Computed values

compound & system & method & remark & isotropic hf interaction constant a of ⁶⁹Ga [MHz] & anisotropic part (A∥ − a$_{iso}$)/2 of the ⁶⁹Ga hyperfine interaction [MHz] \\
\hline
GaN & lithium on the gallium site, charge 0, spin 1, about Cs symmetry, nucleus: Ga with 4 N at 1.89 to 1.97 Å, 3.86 Å from the atom with the most spin, mean of 2 alike & HSE & the isotropic part lacks core polarization & -5.36 & 0.21 \\